Within the study of a defect in HSE06 (with r²SCAN+rVV10's lattice and size correction), Co<sub>Ge</sub> in ordered GeSe<sub>0.875</sub>S<sub>0.125</sub> in P-1 is found to have a HSE06 acceptor ionisation energy of the defect, measured from the top of the valence band of 0.95 eV and a distance of the deepest charge transition level from the closer band edge, calculated with HSE06 of 0.48 eV.
Within HSE06+D3, V<sub>S</sub> (q = 0) in Pb<sub>3</sub>S<sub>4</sub>Sr in R-3m (S-rich) is found to have an E<sub>f</sub> of 2.6 eV.
Within r²SCAN, Fe4Co5 in I4/mmm is found to have a magnetization M of 2.3 μB/atom.
Ge<sub>3</sub>Se<sub>4</sub> in C2/m was studied in r²SCAN+rVV10, where its crystal density equals 5.60 g cm⁻³, its energy relative to competing phases equals 107 meV atom⁻¹, its cohesive energy per atom equals 3.45 eV/atom and its density of states at the Fermi level equals 0.32 per eV per atom.
Within r²SCAN+rVV10, C<sub>8</sub>O<sub>4</sub>Se<sub>2</sub>(100) surface in Pnnm is found to have a γ<sub>surf</sub> of 0.2 J m⁻².
Within r²SCAN+rVV10, Cd<sub>2</sub>Ge<sub>2</sub>PSb<sub>3</sub> in C2 is found to have a K<sub>0</sub> of 55 GPa.
Mn<sub>4</sub>Si<sub>7</sub>(112) surface in P-4c2 was studied in r²SCAN, where its γ<sub>surf</sub> equals 1.9 J m⁻².
Ga<sub>2</sub>Ni<sub>6</sub>Sm<sub>3</sub>(211) surface in Im-3m (no spin) was studied in r²SCAN, where its γ<sub>surf</sub> equals 1.5 J m⁻².
Within a search for surface states (r²SCAN), CaTi2O5 in Pmmn (remark: may differ on a face or cut of like energy) is found to have a calculated extent of unoccupied surface states into the band gap of 0.00 eV, a calculated extension of filled surface states into the gap from the valence band edge of 0.40 eV and a calculated portion of the bandgap spanned by surface states of 0.40 eV.
MnSiSm in P4/nmm was studied in r²SCAN (remark: 4f moments left out), where its site magnetic moment (max.) equals 3.69 μB, its volume magnetization μ<sub>0M</sub> equals 0.00 T, its Fermi-level spin polarization magnitude equals 0.00 % and its energy gain of the FM state over the most stable alternative spin configuration equals -180 meV per magnetic atom.
GaHf4N3 in P63/mmc was studied in r²SCAN, where its K<sub>0</sub> equals 210 GPa.
Within HSE, Ho<sub>3</sub>O<sub>6</sub>Sc in R-3 (remark: without spin-orbit coupling) is found to have a minimum direct CB1–CB2 splitting near the CBM (HSE06, up to 5 eV) of 0.46 eV.
Pt<sub>5</sub>Sc<sub>6</sub> in Immm was studied in r²SCAN+rVV10, where its K<sub>0</sub> equals 129 GPa.
Within r²SCAN, AlHf<sub>2</sub>Si<sub>2</sub>(110) surface in Immm is found to have a γ<sub>surf</sub> of 1.5 J m⁻².
Within r²SCAN, the (011) surface of Y3Ir3Al in Cmcm is found to have a γ<sub>surf</sub> of 1.4 J m⁻².
Ca<sub>2</sub>HfO<sub>4</sub>(100) surface in Pbca was studied in r²SCAN, where its γ<sub>surf</sub> equals 1.1 J m⁻².
Hf<sub>2</sub>MoO<sub>6</sub> in P-1 was studied in r²SCAN+rVV10, where its enthalpy of formation equals -3.2 eV/atom.
Ni on Al's site in Ag2Al2SeS3 in C2 was studied in the study of a defect (r²SCAN, against HSE06's band edges), where its energy of formation of the defect with the Fermi energy at the gap centre, in the growth limit that favours it equals 0.90 eV.
Within r²SCAN, Ba4Fe4O11 in P1 is found to have a site magnetic moment (max.) of 3.68 μB, a volume magnetization μ<sub>0M</sub> of 0.00 T and an energy gain of the FM state over the most stable alternative spin configuration of -163 meV per magnetic atom.
Within r²SCAN+rVV10, Hg<sub>8</sub>RuTe<sub>12</sub>Zn<sub>3</sub>(110) surface in P1 is found to have a γ<sub>surf</sub> of 0.4 J m⁻².
Na2Sr6Ni in Fm-3m was studied in r²SCAN, where its enthalpy of formation equals 0.0 eV/atom.
Within r²SCAN, IS<sub>4</sub>V in C2/c is found to have a crystal density of 2.84 g cm⁻³, an energy relative to competing phases of 22 meV atom⁻¹, a cohesive energy per atom of 3.49 eV/atom and a density of states at the Fermi level of 0.29 per eV per atom.
Within r²SCAN, Y2IrSi in Amm2 is found to have an elastic shear modulus of 32 GPa and a Young's modulus of 86 GPa.
Within r²SCAN, the (001) surface of SrZnAl in C2/m is found to have a γ<sub>surf</sub> of 0.5 J m⁻².